Fe2Co2RhIr3 (space group P-6m2) / r²SCAN / largest atomic moment 3.00 μB / magnetisation 0.00 T / size of the spin polarisation at Fermi level 0.0 % / lead of parallel spins over the best other order -55 meV per magnetic atom